DFT results

With r2SCAN, we obtain for WRhP$_2$ (space group P6$_3$/mmc) a Bader volume averaged over W sites of 14.1 Å³, a Bader volume averaged over Rh sites of 14.2 Å³ and a Bader volume averaged over P sites of 14.8 Å³.